Computed values

## NbTi5 [Pmmm, No. 47], +2.4% biaxial strain parallel to (010), zero out-of-plane strain
GGA-PBE results
average nearest-neighbor distance: 2.913 Å
shortest Ti–neighbor distance in the first coordination shell: 2.891 Å
maximum first-shell bond length around titanium: 3.123 Å